Simulation summary

With r²SCAN+rVV10//rev-vdW-DF2, we obtain for CH3 adsorbed on Ru(0001) precovered with 1.3 (Cp) per nm² (1.59 nm² cell) (remark: the same calculation in rev-vdW-DF2 missed its lab check on clean surfaces; the clean surface's cell may differ in width) a change in E_ads with respect to the pristine surface (positive = less strongly bound) of 0.11 eV.